Computed values

1. O(2×1)/Mo(110) with threefold-hollow adsorption at θ_O = 0.5, F atom (bonded to W; one of 4 alike) of intact adsorbed WF6, 0.89 nm⁻² coverage: r2SCAN on r2SCAN+rVV10 geometries Bader charge of F (ground state) -0.59 e, Bader charge of F (with the core hole, counting its charge) 0.03 e, adsorbate's gain of Bader electrons with the core hole (which overstates the charge transfer) 0.72, range of the initial-state F 1s shifts over the like atoms (highest less lowest) 0.31 eV
2. I2 adsorbed on Si-terminated hexagonal MoSi2(10-11): r2SCAN+rVV10//rev-vdW-DF2 (remark: the same calculation in rev-vdW-DF2 missed its lab check on binding energies; some starts fell apart, so it may be short-lived) harmonic free energy of adsorption at 10 Pa (200 °C) 0.21 eV, harmonic free energy of adsorption at 10 Pa (300 °C) 0.44 eV, harmonic free energy of adsorption at 10 Pa (400 °C) 0.67 eV
3. sodium lutetium palladium oxide NaLuPd6O8 (Pm-3), after r2SCAN structural relaxation: LAK + Boltzmann transport with a constant mean free path (remark: the same calculation in r2SCAN missed its lab check; it has a gap, or nearly one, in some functional, so may be no metal) ordinary weak-field Hall coefficient at 295 K (negative if electron-like) 27.4 ×10⁻¹⁰ m³/C
4. reaction Ru(acac)2(CO)2* + H* → Ru(acac)(CO)2* + Hacac* on Ru/Si-terminated CsCl-type RuSi(110), Hacac: acetylacetone (enol), acac: acetylacetonate: r2SCAN+rVV10//rev-vdW-DF2 (remark: this method puts whole depositions too far uphill) reaction energy (each species adsorbed separately) -1.49 eV
5. gaseous Mo(O)Et, name: ethyloxomolybdenum: binary-encounter-Bethe (BEB) theory on Hartree-Fock orbitals with an ωB97M-V threshold (remark: not checked against measurements; Hartree-Fock's electronic state may differ from DFT's) total electron-impact ionization cross section at 50 eV 10.8 Å², total electron-impact ionization cross section at 70 eV 11.5 Å², total electron-impact ionization cross section at 100 eV 11.3 Å², total electron-impact ionization cross section at 200 eV 9.18 Å², total electron-impact ionization cross section at 500 eV 5.49 Å², total electron-impact ionization cross section at 1000 eV 3.35 Å²
6. substitutional Cl on the N site in the TiN(111)/orthorhombic Hf0.5Zr0.5O2/TiN(111) stack with 5.6 extra O atoms per nm², depth in electrode 0.9 Å (from interface 1), coordination 6 Ti, sheet density 6.3×10¹³ cm⁻²: DFT (r2SCAN) (remark: one site in one model; the oxide holds a little charge at the Fermi level; only its sign was checked against measurements) shift of the electron barrier (positive if the effective work function rises) 0.08 eV
7. clean Ge(001)-2×1, reaction AsH3(g) → AsH2* + H* (dissociative adsorption; AsH2 goes to the Si atom and H to the Ge atom) at the two atoms of one dimer (bare Ge and bare Si), 2.56 nm² cell: RPBE//r2SCAN+rVV10 (remark: r2SCAN+rVV10 missed its lab check on barriers) activation barrier (from the adsorbed state) 0.64 eV, transition-state energy (relative to the separated reactants) 0.33 eV, reverse barrier 1.58 eV
8. polar orthorhombic HfO2 whose cation sites are 6.25% Al and 3.12% Ce, with 1.56% of the O sites vacant to compensate, zero stress, single Hf29Al2CeO63 SQS cell, homogeneous polarization switching with polar and spacer layers interchanged: r2SCAN+rVV10 (remark: this method missed its lab check; another path to the same state is lower; real films switch at far lower fields) intrinsic coercive field from the path's steepest slope (forward) 15.8 MV/cm, intrinsic coercive field from the path's steepest slope (backward) 10.6 MV/cm
9. amorphous oxide with a metal composition of In:Ga:Zn = 2:2:1, O atom (bonded to 2 In and 1 Ga at 1.87 to 2.15 Å), quenched sample no. 8, free of defects: r2SCAN with semicore states (remark: such values missed their lab check; a learned potential made the glass) quadrupole coupling C_Q of ¹⁷O 4.92 MHz
10. an extra Cu atom in amorphous SiO2 of ordinary density, built by bond switching, charge 0, mean over cells: DFT (r2SCAN) (remark: the glass is a bond-switching model) Bader charge of Cu (at the transition state of migration) 0.19 e, net spin moment (at the transition state of migration) 1 μB, distance from Cu to its nearest atom (at the transition state of migration) 2.27 Å, strain energy of the glass (at the transition state of migration) 0.37 eV
11. polar orthorhombic (Pca21) Hf0.5Zr0.5O2 with Eu on 6.25% of the cation sites and compensating vacancies on 1.56% of the O sites, stress-free, one quasi-random Hf15Zr15Eu2O63 cell: r2SCAN+rVV10 mean static permittivity (at fixed strain) 23.2, static permittivity along the long axis a (at fixed strain) 20.1, static permittivity along b (at fixed strain) 24.3, static permittivity along the polar axis c (at fixed strain) 25.1
12. carbon (Fd-3m), B substituting for C at the 90° Shockley partial, Burgers vector 1/6⟨112⟩, line along ⟨110⟩, glide plane (111), core structure: glide set, with the double-period reconstruction, one defect per 10.1 Å of line: dielectric-dependent r2SCAN hybrid on r2SCAN geometries (remark: the same calculation in r2SCAN missed its lab check in Si) binding energy to the dislocation (positive if they attract, charge -1) 0.93 eV
13. GaN (P63mc), wurtzite structure, in shear on (11-22) along [11-2-3], other stresses relaxed: DFT (r2SCAN) true shear stress (at 21% shear strain) 21.8 GPa, true shear stress (at 23.2% shear strain) 22.3 GPa, true shear stress (at 24.5% shear strain) 22.2 GPa, true shear stress (at 26.2% shear strain) 21.4 GPa, true shear stress (at 28% shear strain) 18.5 GPa
14. clean Cu(111), reaction Hf(OtBu)4 → Hf(OtBu)3* + OtBu* (Hf(OtBu)4 = tetrakis(tert-butoxo)hafnium) at a full inhibitor layer of acetylacetone (enol) (bound by Hacac → C5H7O2* + ½ H2; 2.7 per nm²), cell footprint 1.48 nm²: r2SCAN+rVV10 (remark: not checked against measurements; the inhibitors move aside, over an unknown barrier) reaction energy (from the separated reactants to the adsorbed products) -0.17 eV
15. formation of Hf(SiH2I)I3 from HfI4 and SiH2 via gas-phase insertion: CCSD(T)//ωB97X-D3(BJ) (remark: the same calculation in ωB97M-V missed its lab check on transition metals' reaction enthalpies; the bond is only partly broken in the product) reaction enthalpy at 298 K -142.5 kJ/mol
16. AlN(0001), with three F for every four top Al atoms, reaction AlCl* + F* + HCl(g) → AlCl2* + HF(g) at a top Al atom (originally bonded to 3 N and 3 F), 1.33 nm² cell: r2SCAN+rVV10 (remark: not checked against measurements; the polar slab has an unscreened field) reaction energy of the ligand's uptake -0.06 eV
17. α-cristobalite SiO2(101) with 4.9 single silanols per nm², band of the torsion of OH bonded to Si (2 modes per cell) at the reacting site before the step Hf-O-H* + ZrCl4 → Hf-O-ZrCl3* + HCl (earlier: HfCl4 binds at O-H and loses Cl as HCl, then H2O replaces the grafted group's Cl with OH, releasing HCl (three times)), 1.6 nm² cell: r2SCAN+rVV10 share of the named motion in the band 53 %
18. aluminum (Fm-3m), step edge parallel to [011] between (100) terraces, 7-fold coordinated Al atom (neighbors within 3.41 Å) on the stepped (5 -1 1) surface with 7.1 Å wide terraces and unreconstructed single-layer steps: DFT (PBEsol) outward displacement from the bulk site (normal to the vicinal surface) -0.06 Å, mean change in its bond lengths from the bulk -0.9 %
19. cubic BAs (F-43m), F on As's site, neutral, F relaxed off the site: r2SCAN + T-matrix and Boltzmann transport (remark: this method missed its lab check) lattice thermal conductivity at 300 K (1e17 defects/cm³) 1400 W/(m K), lattice thermal conductivity at 300 K (1e18 defects/cm³) 1070 W/(m K), lattice thermal conductivity at 300 K (1e19 defects/cm³) 381 W/(m K), lattice thermal conductivity at 300 K (1e20 defects/cm³) 97.8 W/(m K)
20. reaction Ni(iPr-amd)* → Ni* + iPr-amd* on Al/Ni-terminated NiAl(110), iPr-amd: N,N'-diisopropylacetamidinate: rev-vdW-DF2 Ni-N distance in the transition state (breaking bond) 2.64 Å, magnitude of the transition state's imaginary frequency (rigid slab) 59 cm-1, net Bader charge on the adsorbate in the transition state -1.16 e, zero-point correction to the forward barrier -0.03 eV
21. Ta on Mo's site in free-standing monolayer MoSSe (Janus 2H): rev-vdW-DF2 (remark: not checked against measurements) formation energy when neutral (from bcc Ta and bcc Mo) -0.20 eV
22. bcc Mo(110) / Os2Al3-type Os2Al3(110) junction, stack given from the bottom upwards, 13:3 matched surface cells, coherency strain up to 1.9%, azimuthal misorientation 2° between successive crystals' close-packed rows: PBEsol + SOC + Landauer transport (remark: the same calculation in r2SCAN missed its lab check on sharp joins of pure metals; an idealized interface) specific resistance 2.62 fΩ m², mean electron reflection probability (incident from the lower Mo) 78.5 %, mean electron reflection probability (incident from the upper Os2Al3) 53.1 %, Landauer conductance per area 0.2515 ×10¹⁵ S/m²
23. the reaction Si(CH3)(N(C(CH3)(NCH3))(CH3))* → SiN(C(CH3)(NCH3))(CH3)* + CH3* on Ru(0001): harmonic transition-state theory on rev-vdW-DF2 (remark: this method missed its lab check on barriers) log10 of the forward rate constant in s⁻¹ (200 °C) -0.6, log10 of the forward rate constant in s⁻¹ (300 °C) 1.8, log10 of the forward rate constant in s⁻¹ (400 °C) 3.4, log10 of the backward rate constant in s⁻¹ (300 °C, per site at unit coverages) 4.0
24. cubic rhodium silicide (P2_13), after r2SCAN structural relaxation: r2SCAN + SOC ballistic conductance per area (across the (001) plane) 0.0929 ×10¹⁵ S/m², ballistic conductance per area (across the (110) plane) 0.0961 ×10¹⁵ S/m², ballistic conductance per area (across the (111) plane) 0.0978 ×10¹⁵ S/m²